Computed values

Ni3LaB [Imma, No. 74], (1 2 1) face, no spin by DFT-r2SCAN → work function 3.73 eV
Al3Zr10Sb3 [P-62m, No. 189] by DFT-PBEsol → net magnetic moment 0.00 μB per atom